First-principles data

rev-vdW-DF2 predicts that solid Zn(C9H16NO2)2 (C9H16NO2 has SMILES COCCCN=C(C)C=C(C)[O-]) (molecular solid, P2/c, 2 f.u. per primitive cell) has a mean Zn-O bond length of 1.975 angstrom, a mean Zn-N bond length of 1.996 angstrom, a closest intermolecular O···H contact of 2.43 angstrom, a closest intermolecular C···H contact of 2.70 angstrom, a shortest H···H contact between neighboring molecules of 2.30 angstrom and a closest intermolecular Zn···C contact of 4.13 angstrom.